Compound	Case	Functional	Remark	Result
O-vacancy defect in an a-In-Ga-O film composition of In:Ga = 1:2 (atomic)	180-atom sample no. 8	HSE06 (relaxed in HSE06)	a learned potential made the glass; not checked against measurements; the RPA puts such levels lower in energy; corrected for the glass's own relaxation	transition level below conduction band (+2/0, between each charge's most stable site) -0.12 eV
B-Ta₂O₅	Be replacing Ta (Be_{Ta})	r²SCAN	-	unpaired electrons (charge +3) 0.0; unpaired electrons (charge +2) 1; unpaired electrons (charge +1) 0.0; unpaired electrons (charge 0) 1; unpaired electrons (charge -1) 0.0; unpaired electrons (charge -3) 0.0
ZrO₂ (Pca2₁)	stress-free, single domain, axis 1 the long one and 3 along the polarization as counted from fluorite	r²SCAN	not checked against measurements	elastic constant C44 86 GPa; elastic constant C55 84 GPa; elastic constant C66 122 GPa
O-site N in amorphous In-Zn mixed oxide ([In]:[Zn] = 1:1)	at an O site originally bonded to Zn at 1.87 Å, Zn at 1.95 Å, In at 2.03 Å	r²SCAN	a learned potential made the glass; not checked against measurements, and a related check on crystals missed; one site in one model	reaction energy of filling the O vacancy (negative if favourable) (from ½N2, charge 0 when empty and -1 when filled, Fermi level at the conduction band minimum) 1.60 eV; reaction energy of filling the O vacancy (negative if favourable) (from ½N2, charge +2 when empty and -1 when filled, Fermi level at the conduction band minimum) 1.89 eV
dipolar dissociation (DD) channel e⁻ + TiF₂Cl₂ → F⁻ + [TiFCl₂]⁺ + e⁻ (gas phase)	-	ωB97M-V//ωB97X-D3(BJ)	not checked against measurements	thermochemical threshold energy at 0 K 11.29 eV
CHCCCH* → CHCCC* + H* on Mo(321)	-	r2SCAN+rVV10//rev-vdW-DF2	the same calculation in rev-vdW-DF2 missed its lab check	activation barrier from the adsorbed reactant 0.66 eV; energy of the transition state relative to the gas-phase reactant -5.52 eV
Cu2O(100) with 5.6 bridging OH per nm² (a model of copper's native oxide)	pentakis(dimethylamido)tantalum adsorbed, 1.43 nm² cell	transition-state theory on HSE06-D3(BJ)//r2SCAN+rVV10	not checked against measurements	Arrhenius activation energy of molecular desorption (250 °C) 1.23 eV; log10 of the rate constant of molecular desorption in s⁻¹ (150 °C) 4.2; log10 of the rate constant of molecular desorption in s⁻¹ (250 °C) 7.0; log10 of the rate constant of molecular desorption in s⁻¹ (350 °C) 8.9; log10 of the rate constant of molecular desorption in s⁻¹ (450 °C) 10.2
hydrogenated amorphous silicon carbonitride (SiCN:H) with 39% H (modelled as Si36N22C28H54)	reaction Si-C + H2O → Si-OH + H-C of one molecule with one Si-C bond, at one 1.91 Å bond picked for a low transition state, with the attacked Si bonded to 1 N and 3 C, and the leaving C to 4 Si at angles of 99°, 102° and 108° to the bond	PBE0-D3(BJ) on r2SCAN+rVV10 geometries	barely checked against measurements; the glass is a bond-switching model; other bonds change too; probably about 0.2 eV too low, to judge by coupled cluster on molecules; the highest of 3 saddles	transition-state energy (relative to the free gas and the empty glass) 0.86 eV; activation barrier (from the molecule's lowest state beside the bond) 1.05 eV